First-principles data

Task: estimate the r2SCAN result for AlV5 [Cmmm] (at 20 GPa).
Answer: longest Al bond length in the first coordination shell 2.960 Å and ΔV/V -8.976 %

Task: estimate the r2SCAN result for Al6P5As [C222] (+1.6% uniaxial strain along [010]).
Answer: longest Al bond length in the first coordination shell 2.438 Å and mean transverse normal strain -0.511 %

Q: What does r2SCAN give for VAl3Fe6Si2 [Cmmm]?
A: The longest Al bond length in the first coordination shell is 2.820 Å.

Q: What does r2SCAN give for Sc4AlGa3 [Cm] (at 10 GPa)?
A: The longest Al bond length in the first coordination shell is 2.971 Å and the ΔV/V is -10.11 %.

Q: What does HSE06 give for InGa2AlSb2As2 [Cm] (-3% uniaxial strain along [001])?
A: The longest Al bond length in the first coordination shell is 2.653 Å and the mean transverse normal strain is 0.769 %.

Task: estimate the r2SCAN result for Al6Ga3ZrHf2 [Fmmm].
Answer: longest Al bond length in the first coordination shell 2.988 Å

Q: What does r2SCAN give for GaAlIn2Se6 [P1] (at 2 GPa)?
A: The longest Al bond length in the first coordination shell is 2.434 Å and the ΔV/V is -5.933 %.

Task: estimate the r2SCAN result for Al4SrO7 [C2/c] (+1% uniaxial strain along [010]).
Answer: longest Al bond length in the first coordination shell 1.810 Å and mean transverse normal strain -0.249 %

Task: estimate the r2SCAN result for AlPS3Se [P1].
Answer: longest Al bond length in the first coordination shell 2.398 Å

Task: estimate the r2SCAN result for Al2GaScN4 [Pmm2] (+4.5% biaxial strain in the (001) plane).
Answer: longest Al bond length in the first coordination shell 1.945 Å and strain along the (001) plane normal -6.293 %

Q: What does r²SCAN+D3(BJ) give for AlCuTe2 [Pm] (at 1 GPa)?
A: The longest Al bond length in the first coordination shell is 2.758 Å and the ΔV/V is -3.873 %.

Q: What does HSE06 give for AlGaZnS2O2 [C2] (+1% biaxial strain in the (001) plane)?
A: The longest Al bond length in the first coordination shell is 1.780 Å and the strain along the (001) plane normal is -0.574 %.